amorphous gallium-zinc oxide (2:1 Ga:Zn), Ga atom (bonded to 4 O; 3.90 Å from the defect) at interstitial H (charge +1; as a hydroxyl; nearest metals Ga at 2.4 Å, Zn at 2.5 Å, Zn at 2.6 Å, Ga at 2.8 Å and Ga at 3.1 Å)
functional: HSE06 on r²SCAN geometries
remark: such values missed their lab check; a learned potential made the glass
nuclear quadrupole coupling constant C_Q of ⁷¹Ga: -12.7 MHz

amorphous indium-gallium oxide (1:1 In:Ga), Ga atom (bonded to 4 O; to 5 O without the defect; 2.41 Å from the defect) at an O vacancy (charge 0; the missing O was bonded to 3 In and 1 Ga; nearest metals In at 1.6 Å, In at 2.0 Å, Ga at 2.4 Å, In at 2.4 Å and In at 3.7 Å)
functional: LAK on r²SCAN geometries
remark: such values missed their lab check; a learned potential made the glass
nuclear quadrupole coupling constant C_Q of ⁷¹Ga: 27.0 MHz

amorphous 2:3:1 indium-gallium-zinc oxide, Ga atom (bonded to 4 O; to 5 O without the defect; 3.54 Å from the defect) at interstitial H (charge -1; as H on metal; nearest metals Ga at 1.5 Å, Ga at 2.4 Å, Ga at 2.8 Å, Ga at 3.1 Å and Ga at 3.3 Å)
functional: DFT (r2SCAN)
remark: such values missed their lab check; a learned potential made the glass; usually not the lowest form at this charge; includes a lasting rearrangement of the glass
nuclear quadrupole coupling constant C_Q of ⁷¹Ga: 11.9 MHz
EFG tensor asymmetry: 0.19

amorphous indium-gallium oxide (1:5 In:Ga), Ga atom (bonded to 4 O; to 5 O without the defect; 3.75 Å from the defect) at interstitial H (charge -1; as a hydroxyl; nearest metals Ga at 2.2 Å, Ga at 2.3 Å, In at 2.7 Å, Ga at 3.3 Å and Ga at 3.6 Å)
functional: HSE06 on r²SCAN geometries
remark: such values missed their lab check; a learned potential made the glass; the structure isn't a minimum in HSE06; it may ionize in a larger cell; metals trap two of the electrons, and in HSE06 such forms are almost never as stable as charge +1
nuclear quadrupole coupling constant C_Q of ⁷¹Ga: 19.8 MHz

amorphous gallium-zinc oxide (5:1 Ga:Zn), Ga atom (bonded to 4 O at 1.81 to 1.90 Å), defect-free, quenched sample 8
functional: r²SCAN with semicore states
remark: such values missed their lab check; a learned potential made the glass
nuclear quadrupole coupling constant C_Q of ⁷¹Ga: -19.8 MHz

a-InGaZnO4 (low density, 4.75 g/cc), Ga atom (bonded to 4 O; 3.83 Å from the defect) at an O vacancy holding one H (charge +1; as H on metal; the missing O was bonded to 2 In and 1 Ga; nearest metals Ga at 1.7 Å, In at 2.2 Å, In at 2.3 Å, Ga at 3.0 Å and Zn at 3.1 Å)
functional: HSE06 on r²SCAN geometries
remark: such values missed their lab check; a learned potential made the glass
nuclear quadrupole coupling constant C_Q of ⁷¹Ga: 14.0 MHz

amorphous indium-gallium oxide (1:2 In:Ga), Ga atom (bonded to 4 O; 2.33 Å from the defect) at interstitial H (charge -1; as a hydroxyl; nearest metals Ga at 2.3 Å, Ga at 2.4 Å, Ga at 2.6 Å, Ga at 3.0 Å and In at 3.3 Å)
functional: HSE06 on r²SCAN geometries
remark: such values missed their lab check; a learned potential made the glass; metals trap two of the electrons, and in HSE06 such forms are almost never as stable as charge +1
nuclear quadrupole coupling constant C_Q of ⁷¹Ga: -19.7 MHz

amorphous 3:2:1 indium-gallium-zinc oxide, Ga atom (bonded to 4 O at 1.83 to 1.95 Å), defect-free, quenched sample 8
functional: r²SCAN with semicore states
remark: such values missed their lab check; a learned potential made the glass
nuclear quadrupole coupling constant C_Q of ⁷¹Ga: 26.2 MHz

amorphous 2:1:1 indium-gallium-zinc oxide, Ga atom (bonded to 5 O; 2.58 Å from the defect) at two interstitial H from a split H2 (charge 0; as one H on metal and a hydroxyl; the metals nearest to either H are In at 1.7 Å, Zn at 2.5 Å, Ga at 2.6 Å, In at 2.6 Å and Ga at 3.0 Å)
functional: LAK on r²SCAN geometries
remark: such values missed their lab check; a learned potential made the glass; the structure isn't a minimum in HSE06; the sign means little, as η is near 1
nuclear quadrupole coupling constant C_Q of ⁷¹Ga: 21.6 MHz

amorphous Ga2O3, Ga atom (bonded to 4 O; to 5 O without the defect; 2.20 Å from the defect) at an O vacancy holding two H (charge +2; as one H on metal and a hydroxyl; the missing O was bonded to 3 Ga; nearest metals Ga at 1.8 Å, Ga at 1.8 Å, Ga at 2.3 Å, Ga at 2.9 Å and Ga at 3.3 Å)
functional: LAK on r²SCAN geometries
remark: such values missed their lab check; a learned potential made the glass
nuclear quadrupole coupling constant C_Q of ⁷¹Ga: 14.4 MHz

amorphous 1:3:6 indium-gallium-zinc oxide, Ga atom (bonded to 5 O at 1.85 to 2.05 Å), defect-free, quenched sample 5
functional: LAK on r²SCAN geometries
remark: such values missed their lab check; a learned potential made the glass
nuclear quadrupole coupling constant C_Q of ⁷¹Ga: -10.6 MHz

amorphous In-Ga-Zn oxide (In:Ga:Zn = 1:2:1), Ga atom (bonded to 5 O at 1.85 to 2.14 Å), defect-free, quenched sample 7
functional: LAK on r²SCAN geometries
remark: such values missed their lab check; a learned potential made the glass
nuclear quadrupole coupling constant C_Q of ⁷¹Ga: -23.0 MHz

amorphous gallium-zinc oxide (1:1 Ga:Zn), Ga atom (bonded to 4 O; 3.34 Å from the defect) at an O vacancy (charge +2; the missing O was bonded to 2 Ga and 1 Zn; nearest metals Ga at 2.7 Å, Ga at 3.2 Å, Ga at 3.3 Å, Zn at 3.4 Å and Ga at 3.5 Å)
functional: LAK on r²SCAN geometries
remark: such values missed their lab check; a learned potential made the glass; includes a lasting rearrangement of the glass
nuclear quadrupole coupling constant C_Q of ⁷¹Ga: 25.4 MHz

amorphous indium-gallium oxide (2:1 In:Ga), Ga atom (bonded to 5 O at 1.86 to 2.08 Å) (the lower in coupling of 2 such), defect-free, quenched sample 4
functional: r²SCAN with semicore states
remark: such values missed their lab check; a learned potential made the glass
nuclear quadrupole coupling constant C_Q of ⁷¹Ga: -27.3 MHz

amorphous 3:1:1 indium-gallium-zinc oxide, Ga atom (with a share of the trapped electrons; neighbours O at 1.91, 1.91 and 2.01 Å; nearest metal In at 2.86 Å; 1.44 Å from the defect) at an O vacancy with one H 2.9 Å away (charge -1; as H on metal; the missing O was bonded to 2 In, 1 Ga and 1 Zn; the metals nearest to the vacant site are Ga at 1.4 Å, In at 2.0 Å, In at 2.2 Å, Zn at 2.4 Å and Ga at 3.2 Å)
functional: HSE06 on r²SCAN geometries
remark: such values missed their lab check; a learned potential made the glass; the structure isn't a minimum in HSE06; it may ionize in a larger cell; metals trap two of the electrons, and in HSE06 such forms are almost never as stable as charge +1
nuclear quadrupole coupling constant C_Q of ⁷¹Ga: -25.5 MHz
EFG tensor asymmetry: 0.68

amorphous In-Ga-Zn oxide (In:Ga:Zn = 1:1:2), Ga atom (bonded to 4 O; 3.80 Å from the defect) at an O vacancy (charge 0; the missing O was bonded to 2 Ga and 1 Zn; nearest metals Ga at 1.5 Å, Ga at 1.7 Å, Zn at 2.0 Å, Zn at 3.5 Å and Ga at 3.6 Å)
functional: HSE06 on r²SCAN geometries
remark: such values missed their lab check; a learned potential made the glass
nuclear quadrupole coupling constant C_Q of ⁷¹Ga: -9.9 MHz

amorphous 1:4:1 indium-gallium-zinc oxide, Ga atom (bonded to 4 O; 3.89 Å from the defect) at interstitial H (charge -1; as a hydroxyl; nearest metals Zn at 2.4 Å, Ga at 2.4 Å, Ga at 2.4 Å, Ga at 2.5 Å and Ga at 2.7 Å)
functional: HSE06 on r²SCAN geometries
remark: such values missed their lab check; a learned potential made the glass; metals trap two of the electrons, and in HSE06 such forms are almost never as stable as charge +1; includes a lasting rearrangement of the glass
nuclear quadrupole coupling constant C_Q of ⁷¹Ga: -21.7 MHz

amorphous Ga-Zn oxide (Ga:Zn = 1:5), Ga atom (neighbours O at 1.84, 1.85 and 1.86 Å; H at 1.62 Å; nearest metal Zn at 3.02 Å; 1.62 Å from the defect) at an O vacancy holding two H (charge +2; as one H on metal and a hydroxyl; the missing O was bonded to 2 Ga and 1 Zn; nearest metals Ga at 1.7 Å, Zn at 2.0 Å, Ga at 2.9 Å, Zn at 3.0 Å and Ga at 3.3 Å)
functional: HSE06 on r²SCAN geometries
remark: such values missed their lab check; a learned potential made the glass
nuclear quadrupole coupling constant C_Q of ⁷¹Ga: 8.3 MHz
EFG tensor asymmetry: 0.68

amorphous 1:3:2 indium-gallium-zinc oxide, Ga atom (bonded to 4 O; 3.66 Å from the defect) at an O vacancy (charge 0; the missing O was bonded to 3 Ga; nearest metals Ga at 1.6 Å, Ga at 2.5 Å, Zn at 2.6 Å, Ga at 2.6 Å and Ga at 3.3 Å)
functional: LAK on r²SCAN geometries
remark: such values missed their lab check; a learned potential made the glass
nuclear quadrupole coupling constant C_Q of ⁷¹Ga: 9.2 MHz

amorphous gallium-zinc oxide (1:2 Ga:Zn), Ga atom (bonded to 4 O; 3.80 Å from the defect) at an O vacancy holding two H (charge 0; as two H on metals; the missing O was bonded to 1 Ga and 3 Zn; nearest metals Zn at 2.0 Å, Ga at 2.2 Å, Zn at 2.3 Å, Zn at 2.3 Å and Ga at 3.3 Å)
functional: LAK on r²SCAN geometries
remark: such values missed their lab check; a learned potential made the glass
nuclear quadrupole coupling constant C_Q of ⁷¹Ga: -14.9 MHz